{"formula": "tetragonal VRh2Sn", "sg": "I4/mmm, #139", "xc": "DFT-PBEsol", "DOS near EF (about ±0.2 eV) [states/eV per atom]": 0.823, "mean Fermi speed [10⁵ m/s]": 2.236, "electron spin polarization in an energy window around EF [%]": 70.38, "largest atomic spin magnetic moment [Bohr magnetons]": 1.046}
{"formula": "orthorhombic FeTeS", "sg": "Pmn21, #31", "xc": "DFT-PBEsol", "average distance from S to its 3 nearest neighbors [Å]": 2.295}
{"formula": "triclinic Al2AsSb", "sg": "P1, #1", "case": "Se_As (site 3 of 3), sublattice concentration 1/6", "xc": "PBE+D3", "remark": "doubtful", "net spin magnetic moment per cell [Bohr magnetons]": 0.000, "largest atomic spin magnetic moment [Bohr magnetons]": 0.000}
{"formula": "black arsenic", "case": "two-dimensional structure, 2-layer", "xc": "r²SCAN+D4", "electron affinity (EA) [eV]": 4.01}